Simulation summary

wurtzite AlN (space group No. 186), Si_Al-v_N, charge +1, spin 1/2, about Cs symmetry, nucleus: Al with 4 N at 1.87 to 1.92 Å, 3.09 Å from the atom with the most spin, mean of 2 alike
functional: HSE06
remark: the isotropic part lacks core polarization
aluminum-27 A-tensor principal value closest to zero: 10.8 MHz
intermediate-magnitude principal component of A(²⁷Al): 10.9 MHz
largest-magnitude principal component of A(²⁷Al): 14.3 MHz

alpha-Al2O3 (space group No. 167), Ca_Al-Cu_i, charge -1, spin 1/2, about C3 symmetry, nucleus: Al with 3 O at 1.78 Å and 1 Cu at 2.14 Å, with the most spin
functional: HSE06
remark: this charge is never the stable one; the isotropic part lacks core polarization
aluminum-27 A-tensor principal value closest to zero: 1155 MHz
intermediate-magnitude principal component of A(²⁷Al): 1155 MHz
largest-magnitude principal component of A(²⁷Al): 1264 MHz